Computed values

At the r²SCAN level, orthorhombic Sc-Au-In compound Sc5Au2In4 [Pbam] shows an average Bader charge of Sc of 1.47 e, an average Bader charge of Au of -1.81 e and an average Bader charge of In of -0.93 e. According to r²SCAN, orthorhombic P1 S2 Sc3 [Immm] has an average Bader charge of Sc of 1.67 e, an average Bader charge of P of -1.93 e and an average Bader charge of S of -1.54 e.